Calculated properties

When CH3CH2I* → CH3CHI* + H* on Ru(0001) with 1.3 2,4-dimethylpentadienyl ligands per nm² preadsorbed (1.59 nm² cell, dmpd: 2,4-dimethylpentadienyl) is calculated with harmonic transition-state theory on rev-vdW-DF2 (remark: this method missed its lab check on clean surfaces' barriers; any barrier to entering the layer is left out; only an estimate, as no saddle converged; further bonds break past the saddle), the log10 of the reaction probability per collision from the gas (300 °C, if the layer doesn't block it) is -0.1. When an O atom (neighbours Ga at 1.86 Å (which has 4 O), Ga at 1.92 Å (3 O), Ga at 1.92 Å (5 O); 3.08 Å from the defect) at an O vacancy holding one H (charge -1; as H on metal; the missing O was bonded to 3 Ga; nearest metals Ga at 1.5 Å, Ga at 1.8 Å, Ga at 2.2 Å, Ga at 3.3 Å and Ga at 3.4 Å) in Ga2O3 in the amorphous phase is calculated with LAK on r2SCAN geometries (remark: such values missed their lab check; a learned potential made the glass; metals trap two of the electrons), the quadrupole coupling C_Q of ¹⁷O is 4.74 MHz and the field-gradient asymmetry η is 0.50. When an H atom (of a hydroxyl; nearest O at 1.017 and 1.50 Å; its O has In at 2.20 Å (which has 5 O), In at 2.24 Å (6 O), In at 2.27 Å (6 O)) at an O vacancy holding two H (charge +2; as one H on metal and a hydroxyl; the missing O was bonded to 4 In; nearest metals In at 2.2 Å, In at 2.2 Å, In at 2.2 Å, In at 2.7 Å and In at 3.8 Å) in amorphous In-Ga-O with In:Ga = 3:1 is calculated with HSE06 on r2SCAN geometries (remark: such values missed their lab check, which had only other elements; a learned potential made the glass), the quadrupole coupling C_Q of ²H is 0.152 MHz and the field-gradient asymmetry η is 0.13. We ran r2SCAN+rVV10 on single Cs atom on suspended h-BN monolayer with a tetravacancy centred on one N whose 6 edge atoms are each terminated by one H (where it lands) and found that its Bader charge of Cs is 0.25 e, its Hirshfeld moment of Cs is 0.65 μB, its net spin moment is 1 μB, its shortest Cs-N distance is 3.55 Å and its shortest Cs-B distance is 3.63 Å. When C_O-V_O in o-HfO2 (space group No. 29) (charge -4, at a 3-fold site of O, C1 symmetry, local vibrational mode: the only one, mainly a stretch of Hf-C) is calculated with PBEsol at r2SCAN's lattice (remark: its lab check passed, but had no case like this), the harmonic wavenumber is 829 cm-1. We ran LAK on r2SCAN geometries on an O atom (bonded to 1 In and 2 Zn; 3.63 Å from the defect) at an O vacancy (charge +2; the missing O was bonded to 2 In, 1 Ga and 1 Zn; nearest metals In at 2.3 Å, Zn at 2.5 Å, Ga at 2.8 Å, In at 2.8 Å and Ga at 3.0 Å) in a-InGaZnO (In:Ga:Zn = 1:1:2) (remark: such values missed their lab check; a learned potential made the glass) and found that its quadrupole coupling C_Q of ¹⁷O is 3.66 MHz. When an In atom (bonded to 5 O; 3.24 Å from the defect) at an O vacancy holding two H (charge +2; as one H on metal and a hydroxyl; the missing O was bonded to 2 In and 1 Zn; nearest metals Zn at 1.9 Å, In at 2.3 Å, In at 2.5 Å, Zn at 2.7 Å and In at 3.4 Å) in amorphous In-Zn-O with In:Zn = 5:1 is calculated with HSE06 on r2SCAN geometries (remark: such values missed their lab check, which had only other elements; a learned potential made the glass), the quadrupole coupling C_Q of ¹¹⁵In is -183 MHz. When interstitial N near the interface of amorphous Al2O3 on amorphous InGaZn4O7 (1.7 Å into the amorphous InGaZn4O7 from interface 1, bonded to 1 Al + 2 O at charge +3, bonded to 1 O + 3 Zn at charge -1) is calculated with HSE06 (remark: one site in one model; not converged with the cell's size; its depth differs with its charge; this method missed its lab check), the transition level above valence band of amorphous InGaZn4O7 (+3/+2) is 1.24 eV, the transition level below conduction band of amorphous InGaZn4O7 (+3/+2) is 1.23 eV, the transition level above valence band of amorphous Al2O3 (+3/+2) is 1.05 eV and the transition level below conduction band of amorphous Al2O3 (+3/+2) is 4.39 eV.